First-principles data

Gd2CuSe4O12 (P2_1/c) | r²SCAN+U | gadolinium electric field gradient (Vzz): 13.7 ×10²¹ V/m² | η of the EFG at Gd: 0.39 | magnitude of the Gd quadrupole coupling constant: 422 MHz | frequency of the uppermost Gd NQR line: 216 MHz | copper electric field gradient (Vzz): -8.05 ×10²¹ V/m² | η of the EFG at Cu: 0.15
Ag2TaSbO6 (Fm-3m) | DFT (r2SCAN) | silver electric field gradient (Vzz): 0.00 ×10²¹ V/m² | tantalum electric field gradient (Vzz): 0.00 ×10²¹ V/m² | antimony electric field gradient (Vzz): 0.00 ×10²¹ V/m² | oxygen electric field gradient (Vzz): 8.05 ×10²¹ V/m² | η of the EFG at O: 0.00 | magnitude of the O quadrupole coupling constant: 4.99 MHz
PtSnSe4 (P2/m) | r²SCAN+rVV10 | tin electric field gradient (Vzz): -4.90 ×10²¹ V/m² | η of the EFG at Sn: 0.52
La8P3Se4S (R-3m) | r²SCAN+rVV10 | phosphorus electric field gradient (Vzz): -0.38 ×10²¹ V/m² | η of the EFG at P: 0.83 | sulfur electric field gradient (Vzz): 0.50 ×10²¹ V/m² | η of the EFG at S: 0.00 | magnitude of the S quadrupole coupling constant: 0.834 MHz | frequency of the uppermost S NQR line: 0.417 MHz
KBrF2 (R-3m) | DFT (r2SCAN) | potassium electric field gradient (Vzz): 2.97 ×10²¹ V/m² | η of the EFG at K: 0.00 | magnitude of the K quadrupole coupling constant: 4.32 MHz | frequency of the uppermost K NQR line: 2.16 MHz | bromine electric field gradient (Vzz): 151 ×10²¹ V/m² | η of the EFG at Br: 0.00
C17H14ClNO5 (P-1) | r²SCAN+rVV10 | nitrogen electric field gradient (Vzz): -6.17 ×10²¹ V/m² | η of the EFG at N: 0.24 | magnitude of the N quadrupole coupling constant: 3.05 MHz | frequency of the uppermost N NQR line: 2.47 MHz | chlorine electric field gradient (Vzz): 34.2 ×10²¹ V/m² | η of the EFG at Cl: 0.13
Zn2Ag3Ca3 (Cmcm) | DFT (r2SCAN) | zinc electric field gradient (Vzz): 2.31 ×10²¹ V/m² | η of the EFG at Zn: 0.26 | magnitude of the Zn quadrupole coupling constant: 6.81 MHz | frequency of the uppermost Zn NQR line: 2.02 MHz
Fe4NbTi5 (P4/mmm) | DFT (r2SCAN) | niobium electric field gradient (Vzz): -0.38 ×10²¹ V/m² | η of the EFG at Nb: 0.00 | magnitude of the Nb quadrupole coupling constant: 2.91 MHz | frequency of the uppermost Nb NQR line: 0.485 MHz
Mg7Cu2Ga2 (C2/m) | DFT (r2SCAN) | copper electric field gradient (Vzz): 1.29 ×10²¹ V/m² | η of the EFG at Cu: 0.44 | magnitude of the Cu quadrupole coupling constant: 6.86 MHz | frequency of the uppermost Cu NQR line: 3.54 MHz | gallium electric field gradient (Vzz): 1.83 ×10²¹ V/m² | η of the EFG at Ga: 0.89
Ru2ThP2 (Pnma) | DFT (r2SCAN) | thorium electric field gradient (Vzz): -15.2 ×10²¹ V/m² | η of the EFG at Th: 0.31 | magnitude of the Th quadrupole coupling constant: 1146 MHz | frequency of the uppermost Th NQR line: 338 MHz
Ag2CdC2O6 (R-3) | DFT (r2SCAN) | silver electric field gradient (Vzz): 2.15 ×10²¹ V/m² | η of the EFG at Ag: 0.00 | cadmium electric field gradient (Vzz): -1.16 ×10²¹ V/m² | η of the EFG at Cd: 0.00 | carbon electric field gradient (Vzz): 2.89 ×10²¹ V/m² | η of the EFG at C: 0.00
PaIn2Br4Cl2 (C2/m) | r²SCAN+rVV10 | indium electric field gradient (Vzz): -1.46 ×10²¹ V/m² | η of the EFG at In: 0.22 | magnitude of the In quadrupole coupling constant: 27.3 MHz | frequency of the uppermost In NQR line: 4.53 MHz | bromine electric field gradient (Vzz): -5.46 ×10²¹ V/m² | η of the EFG at Br: 0.38
RuCoCaAs2 (I-4m2) | DFT (r2SCAN) | calcium electric field gradient (Vzz): -1.09 ×10²¹ V/m² | η of the EFG at Ca: 0.00 | magnitude of the Ca quadrupole coupling constant: 1.08 MHz | frequency of the uppermost Ca NQR line: 0.231 MHz | cobalt electric field gradient (Vzz): -1.09 ×10²¹ V/m² | η of the EFG at Co: 0.00
RuInF6 (C2/m) | r²SCAN+rVV10 | indium electric field gradient (Vzz): -9.14 ×10²¹ V/m² | η of the EFG at In: 0.81 | magnitude of the In quadrupole coupling constant: 171 MHz | frequency of the uppermost In NQR line: 26.9 MHz | ruthenium electric field gradient (Vzz): -16.4 ×10²¹ V/m² | η of the EFG at Ru: 0.18
AlIr2Sr2 (Immm) | DFT (r2SCAN) | strontium electric field gradient (Vzz): -10.4 ×10²¹ V/m² | η of the EFG at Sr: 0.49 | magnitude of the Sr quadrupole coupling constant: 76.6 MHz | frequency of the uppermost Sr NQR line: 12.5 MHz | aluminum electric field gradient (Vzz): 4.60 ×10²¹ V/m² | η of the EFG at Al: 0.41
BaCaF4 (I41/amd) | DFT (r2SCAN) | barium electric field gradient (Vzz): 6.49 ×10²¹ V/m² | η of the EFG at Ba: 0.00 | magnitude of the Ba quadrupole coupling constant: 37.1 MHz | frequency of the uppermost Ba NQR line: 18.5 MHz | calcium electric field gradient (Vzz): -0.43 ×10²¹ V/m² | η of the EFG at Ca: 0.00
IrMn2Si (I-4m2) | DFT (r2SCAN) | silicon electric field gradient (Vzz): 1.17 ×10²¹ V/m² | η of the EFG at Si: 0.79
ZnBa2O2F2 (I4/mmm) | DFT (r2SCAN) | barium electric field gradient (Vzz): -8.88 ×10²¹ V/m² | η of the EFG at Ba: 0.00 | magnitude of the Ba quadrupole coupling constant: 50.7 MHz | frequency of the uppermost Ba NQR line: 25.3 MHz | zinc electric field gradient (Vzz): 15.8 ×10²¹ V/m² | η of the EFG at Zn: 0.00
AuCu3Sr2As4 (P-4m2) | DFT (r2SCAN) | strontium electric field gradient (Vzz): 0.53 ×10²¹ V/m² | η of the EFG at Sr: 0.31 | magnitude of the Sr quadrupole coupling constant: 3.89 MHz | frequency of the uppermost Sr NQR line: 0.643 MHz
C5H6N2O2S (P-1) | r²SCAN+rVV10 | sulfur electric field gradient (Vzz): -21.2 ×10²¹ V/m² | η of the EFG at S: 0.80 | magnitude of the S quadrupole coupling constant: 35.6 MHz | frequency of the uppermost S NQR line: 19.6 MHz
PuLaO5 (C2/c) | r²SCAN+U | lanthanum electric field gradient (Vzz): 5.85 ×10²¹ V/m² | η of the EFG at La: 0.30 | magnitude of the La quadrupole coupling constant: 29.1 MHz | frequency of the uppermost La NQR line: 6.19 MHz
RuCa2N3 (Cmce) | DFT (r2SCAN) | ruthenium electric field gradient (Vzz): 5.44 ×10²¹ V/m² | η of the EFG at Ru: 0.31 | magnitude of the Ru quadrupole coupling constant: 60.5 MHz | frequency of the uppermost Ru NQR line: 17.8 MHz
Sc4SiSb (P21/m) | DFT (r2SCAN) | silicon electric field gradient (Vzz): 2.88 ×10²¹ V/m² | η of the EFG at Si: 0.55 | antimony electric field gradient (Vzz): 15.0 ×10²¹ V/m² | η of the EFG at Sb: 0.33 | magnitude of the Sb quadrupole coupling constant: 197 MHz | frequency of the uppermost Sb NQR line: 58.0 MHz
KLiPbF6 (P-31c) | DFT (r2SCAN) | potassium electric field gradient (Vzz): -1.24 ×10²¹ V/m² | η of the EFG at K: 0.00 | magnitude of the K quadrupole coupling constant: 1.81 MHz | frequency of the uppermost K NQR line: 0.905 MHz | lithium electric field gradient (Vzz): -0.046 ×10²¹ V/m² | η of the EFG at Li: 0.00
Cu2RhCa2 (Immm) | DFT (r2SCAN) | copper electric field gradient (Vzz): 5.99 ×10²¹ V/m² | η of the EFG at Cu: 0.09 | magnitude of the Cu quadrupole coupling constant: 31.9 MHz | frequency of the uppermost Cu NQR line: 15.9 MHz
Bi2AgCeLi2 (P-3m1) | DFT (r2SCAN) | lithium electric field gradient (Vzz): 0.017 ×10²¹ V/m² | η of the EFG at Li: 0.01 | magnitude of the Li quadrupole coupling constant: 0.017 MHz | frequency of the uppermost Li NQR line: 0.008 MHz | silver electric field gradient (Vzz): -0.98 ×10²¹ V/m² | η of the EFG at Ag: 0.00
SiTe (C2) | r²SCAN+rVV10 | silicon electric field gradient (Vzz): -3.68 ×10²¹ V/m² | η of the EFG at Si: 0.27 | tellurium electric field gradient (Vzz): -57.7 ×10²¹ V/m² | η of the EFG at Te: 0.05
InHg6Na (Cmmm) | DFT (r2SCAN) | sodium electric field gradient (Vzz): -0.10 ×10²¹ V/m² | η of the EFG at Na: 0.04 | magnitude of the Na quadrupole coupling constant: 0.262 MHz | frequency of the uppermost Na NQR line: 0.131 MHz | indium electric field gradient (Vzz): -2.11 ×10²¹ V/m² | η of the EFG at In: 0.91
Ti2SbS (R3m) | DFT (r2SCAN) | antimony electric field gradient (Vzz): -9.57 ×10²¹ V/m² | η of the EFG at Sb: 0.00 | magnitude of the Sb quadrupole coupling constant: 126 MHz | frequency of the uppermost Sb NQR line: 37.7 MHz | sulfur electric field gradient (Vzz): -0.85 ×10²¹ V/m² | η of the EFG at S: 0.00
VAuRb2Se4 (Fddd) | r²SCAN+rVV10 | rubidium electric field gradient (Vzz): 0.84 ×10²¹ V/m² | η of the EFG at Rb: 0.22 | magnitude of the Rb quadrupole coupling constant: 2.70 MHz | frequency of the uppermost Rb NQR line: 1.36 MHz | vanadium electric field gradient (Vzz): -0.90 ×10²¹ V/m² | η of the EFG at V: 0.79
InTi3 (Pm-3n) | DFT (r2SCAN) | titanium electric field gradient (Vzz): 1.92 ×10²¹ V/m² | η of the EFG at Ti: 0.33 | magnitude of the Ti quadrupole coupling constant: 11.5 MHz | frequency of the uppermost Ti NQR line: 2.43 MHz | indium electric field gradient (Vzz): 0.25 ×10²¹ V/m² | η of the EFG at In: 0.71
MnRuAl2 (P4/mmm) | DFT (r2SCAN) | manganese electric field gradient (Vzz): 2.86 ×10²¹ V/m² | η of the EFG at Mn: 0.56 | magnitude of the Mn quadrupole coupling constant: 22.8 MHz | frequency of the uppermost Mn NQR line: 6.49 MHz | ruthenium electric field gradient (Vzz): -4.76 ×10²¹ V/m² | η of the EFG at Ru: 0.46